First-principles data

Within HSE06, a neutral Na monovacancy in NaAgF₄ (I4/mcm) (24-atom supercell, referenced to the pure elements) (remark: doubtful: it includes the strain energy of another functional's geometry) is found to have a defect formation energy of 8.1 eV.
Within MS1, a neutral Sb-on-Bi antisite in IrBiSb (P1̄) (36-atom supercell, referenced to the pure elements) (remark: doubtful: it includes the strain energy of another functional's geometry) is found to have a defect formation energy of -0.5 eV.
A neutral Co-on-Ti antisite in TiCo₄Cu (F4̄3m) (24-atom supercell, referenced to the pure elements) was studied in SevenNet-l3i5 (machine-learned potential), where its defect formation energy equals 2.4 eV.
A neutral Sn interstitial in Ag4GaSn (C2/m) (24-atom cell, from the pure elements) was studied in r2SCAN+SOC (remark: doubtful: it includes the strain energy of another functional's geometry), where its defect formation energy equals 1.4 eV.
A neutral Ti vacancy in TiRhCuAl (F-43m) (32-atom cell, from the pure elements) was studied in HSE06 (remark: doubtful: it includes the strain energy of another functional's geometry), where its defect formation energy equals 1.9 eV.
A neutral native Ti interstitial in Ti₃SiO₈ (Cm) (36-atom supercell, referenced to the pure elements) was studied in PBEsol, where its defect formation energy equals -0.4 eV.
Within r2SCAN+rVV10, a neutral Pt monovacancy in TiCo₂Pt (P4/mmm) (32-atom supercell, referenced to the pure elements) (remark: doubtful: the cells may be in different spin or electronic states, so their differences needn't come from the stated change) is found to have a defect formation energy of 1.2 eV.
Within PET-OMat-S (machine-learned potential), a neutral native S interstitial in Zn₇S₅SeTe (R3m) (42-atom supercell, referenced to the pure elements) is found to have a defect formation energy of 1.1 eV.
Within PBEsol, a neutral P-on-Rh antisite (4-fold site) in LaRh2P2 (I4/mmm) (30-atom cell, from the pure elements) is found to have a defect formation energy of 1.4 eV.
Within BLYP, a neutral C interstitial defect in Pt₃Au₂ (P3̄m1) (Au-rich environment, 35 atoms per supercell) (remark: doubtful: it includes the strain energy of another functional's geometry) is found to have a defect formation energy of 1.7 eV.
Within SevenNet-l3i5 (machine-learned potential), a neutral N monovacancy in HfZr₂N (Immm) (36-atom supercell, referenced to the pure elements) is found to have a defect formation energy of 3.7 eV.
Within PET-MAD-S 1.6 (machine-learned potential), a neutral Rh-on-Al antisite (next to 5 Al) in BaRhAl6 (P4/mmm) (32-atom cell, from the pure elements) is found to have a defect formation energy of -0.9 eV.
A neutral Cd-on-Zn antisite (site 1 of 4) in Cd₃Zn₄O₇ (Cm) (28-atom supercell, referenced to the pure elements) was studied in MACE-MPA-0 (machine-learned potential), where its defect formation energy equals 1.0 eV.
Within BEEF-vdW, a neutral Ge monovacancy in Ti₆PtGe₂ (P6̄2m) (27-atom supercell, referenced to the pure elements) (remark: doubtful: it includes the strain energy of another functional's geometry) is found to have a defect formation energy of 3.7 eV.
Within r2SCAN+D3(BJ)-ATM, a neutral Cs monovacancy in CsSnF₃ (cesium trifluorostannate) (Pnma) (40-atom supercell, referenced to the pure elements) (remark: doubtful: it includes the strain energy of another functional's geometry) is found to have a defect formation energy of 5.1 eV.
Within WC, a neutral native P interstitial in ordered In₀.₂₅Al₀.₇₅P₀.₅As₀.₅ (Pm) (32-atom supercell, referenced to the pure elements) (remark: doubtful: it includes the strain energy of another functional's geometry) is found to have a defect formation energy of 2.5 eV.
Within PET-MAD-S 1.6 (machine-learned potential), a neutral Sr-on-Bi antisite in Sr₆PtBi₂ (P6̄2m) (27-atom supercell, referenced to the pure elements) is found to have a defect formation energy of 4.1 eV.
Within HSE06, a neutral Ag vacancy in Sc3AgIn2 (P4/mmm) (24-atom cell, from the pure elements) (remark: doubtful: it includes the strain energy of another functional's geometry) is found to have a defect formation energy of 1.3 eV.
A neutral P monovacancy (site 5 of 6) in GaAl₄B₃P₈ (Cm) (32-atom supercell, referenced to the pure elements) was studied in MACE-MPA-0 (machine-learned potential), where its defect formation energy equals 1.4 eV.
A neutral F vacancy (3-fold site) in BaLaF5 (C2/c) (28-atom cell, from the pure elements) was studied in optB88-vdW (remark: doubtful: it includes the strain energy of another functional's geometry), where its defect formation energy equals 6.9 eV.
A neutral Te-on-Se antisite (site 1 of 4) in Cd₆SSe₄Te (Cm) (36-atom supercell, referenced to the pure elements) was studied in SevenNet-0 (machine-learned potential), where its defect formation energy equals 0.4 eV.
Within MACE-MPA-0 (machine-learned potential), a neutral W vacancy (site 1 of 2) in TaW2CrN4 (P1) (32-atom cell, from the pure elements) is found to have a defect formation energy of 0.3 eV.
A neutral native Cl interstitial in KTcCl₃ (Cc) (40-atom supercell, referenced to the pure elements) was studied in PBEsol, where its defect formation energy equals -0.8 eV.
Within r2SCAN, a neutral native Se interstitial in Y₈Si₃Te₃Se (R3̄m) (30-atom supercell, referenced to the pure elements) is found to have a defect formation energy of -5.1 eV.
Within PET-OMat-S (machine-learned potential), a neutral Te-on-S antisite in CdZn₂STe₂ (P3m1) (24-atom supercell, referenced to the pure elements) is found to have a defect formation energy of 0.6 eV.
A neutral Zr-on-Ti antisite in Zr₂TiS₆ (P3̄m1) (36-atom supercell, referenced to the pure elements) was studied in HSE06+D3(BJ) (remark: doubtful: it includes the strain energy of another functional's geometry), where its defect formation energy equals -1.2 eV.
A neutral native Mn interstitial in stannite-type CuMn₂InSe₄ (I4̄2m) (32-atom supercell, referenced to the pure elements) was studied in MACE-MPA-0 (machine-learned potential) (remark: doubtful), where its defect formation energy equals 1.6 eV.
Within HSE06, a neutral Ta monovacancy (site 1 of 2) in ordered Ta₂.₅Nb₀.₅Rh (P4̄m2) (32-atom supercell, referenced to the pure elements) (remark: doubtful: it includes the strain energy of another functional's geometry) is found to have a defect formation energy of 3.8 eV.
A neutral Ga monovacancy (site 6 of 6) in InGa₆P₂As₅ (Cm) (42-atom supercell, referenced to the pure elements) was studied in r2SCAN+D3(BJ) (remark: doubtful), where its defect formation energy equals 3.8 eV.
Within PET-OMat-S (machine-learned potential), a neutral Ta monovacancy in ordered Ta₀.₅Nb₀.₅W₃ (P4/mmm) (32-atom supercell, referenced to the pure elements) is found to have a defect formation energy of 4.3 eV.
Within SevenNet-l3i5 (machine-learned potential), a neutral Pt monovacancy (site 3 of 4) in ScPt₉Sn₂ (P4/mmm) (24-atom supercell, referenced to the pure elements) is found to have a defect formation energy of 0.9 eV.
Within r2SCAN, a neutral native Au interstitial in Sr₂MgAu₄Si₃ (P4̄m2) (40-atom supercell, referenced to the pure elements) (remark: doubtful: it includes the strain energy of another functional's geometry) is found to have a defect formation energy of 1.8 eV.